Compound	Symmetry	Method	m_e* (∥ ab) [m_e]	Effective electron mass in the c direction [m_e]
sodium indium neptunium chloride NaInNpCl6	#163	r2SCAN+rVV10	25	31